Computed values

According to r2SCAN, KBaYWO6 in P4/nmm has a heat of formation of -3.01 eV/atom.

According to r2SCAN, Sr3Pb2Ti6SnO18 in P3m1 has a heat of formation of -2.97 eV/atom.

According to r²SCAN+rVV10, TlOs3O9 in P6/mmm has a heat of formation of -1.13 eV/atom.

At the r²SCAN+rVV10 level, PbHg3Ti4O12 in R-3 shows a heat of formation of -2.28 eV/atom.

According to r²SCAN+rVV10, hafnium carbodiimide in Fddd has a heat of formation of -0.63 eV/atom.

According to r2SCAN, hexagonal pentatitanium trisilicide has a heat of formation of -0.80 eV/atom. Experimentally, Ti5Si3 (P63/mcm) has a formation enthalpy of -580 kJ/mol, or -0.75 eV/atom (298 K).

At the r²SCAN+rVV10 level, Tl9BiTe6 in I4/m shows a heat of formation of -0.36 eV/atom.

According to r2SCAN, Nb2B2C in R-3m has a heat of formation of -0.71 eV/atom.